{"formula": "AlN", "sg": "P63mc", "case": "periodically ordered alloy containing 1 B_Al per 4 Al lattice sites, B4 parent lattice, cell formula Al3BN4, cell symmetry P3m1, total charge 0, complete (0001) planes of B, [0001] tensile test under uniaxial stress conditions", "xc": "PBEsol", "remark": "not checked against measurements; earlier instabilities weren't tested", "ideal tensile strength (first peak of the true stress) [GPa]": 49.9, "engineering tensile strain at the peak stress [%]": 16, "change in the ideal tensile strength from the pure host's [%]": 21.5}
{"formula": "Si", "sg": "Fd-3m", "case": "periodically ordered alloy containing 1 Ga_Si per 16 Si lattice sites, neutral Si15Ga supercell, space group F-43m, uniaxial tension along [111], all other stress components relaxed", "xc": "PBEsol", "remark": "not checked against measurements; earlier instabilities weren't tested", "ideal tensile strength (first peak of the true stress) [GPa]": 19.7, "engineering tensile strain at the peak stress [%]": 20, "change in the ideal tensile strength from the pure host's [%]": -2.4}
{"formula": "Mo", "sg": "Im-3m", "case": "uniaxial tension along [100] superimposed on a constant hydrostatic tensile stress of 2 GPa, other stress components relaxed, stress and strain relative to the hydrostatic state", "xc": "RPBE", "remark": "not checked against measurements", "ideal tensile strength (first peak of the true stress) [GPa]": 26.8, "engineering tensile strain at the peak stress [%]": 12.5}